DFT results

Pd3Cu3V2 (Fmmm); GGA-PBEsol; bulk modulus B 180 GPa
LiScRhPt (F-43m), on the lattice of MgScRhPt; r²SCAN; bulk modulus B 94 GPa
Fe2LaC2 (I4/mmm); GGA-PBEsol; bulk modulus B 170 GPa
LaGeNbO6 (P-31c); HSE06; bulk modulus B 155 GPa